{"compound": "CoPt2Al2", "space_group": "Imm2", "method": "DFT-PBEsol", "atomic volume [Å^3/atom]": 13.6}
{"compound": "InAu", "space_group": "P6_3/mmc", "method": "r2SCAN+D3(BJ)-ATM", "atomic volume [Å^3/atom]": 22.1}
{"compound": "Ni2MnHfLu", "space_group": "Pmmn", "system": "2/2 superlattice", "method": "PET-OMat-S (machine-learned potential)", "Voigt–Reuss–Hill shear modulus [GPa]": 35.17, "Young's modulus (Voigt–Reuss–Hill average) [GPa]": 94.61, "νH": 0.345, "polycrystalline longitudinal elastic wave velocity vl [km/s]": 3.728, "vt (polycrystal) [km/s]": 1.814, "Debye temperature from elastic constants [K]": 239.1}
{"compound": "RuOsN4", "space_group": "P2/m", "system": "1/1 superlattice", "method": "DFT-HSE06", "atomic volume [Å^3/atom]": 8.8}
{"compound": "alpha-AgGaO2", "space_group": "R-3m", "method": "DFT (LDA)", "remark": "doubtful: it includes the strain energy of another functional's geometry", "formation enthalpy [eV per atom]": -1.59}
{"compound": "AgCuRb4P2", "space_group": "Amm2", "system": "2/2 superlattice", "method": "DFT-HSE06", "calculated energy gap [eV]": 1.84}
{"compound": "YBiO3", "space_group": "P3m1", "system": "1 + 1 superlattice", "method": "RPA@r2SCAN", "formation enthalpy [eV per atom]": -2.53}
{"compound": "Ti4Sn2CP", "space_group": "P-6m2", "system": "2 + 2 superlattice", "method": "OFR2", "remark": "doubtful: it includes the strain energy of another functional's geometry", "formation enthalpy [eV per atom]": -0.78}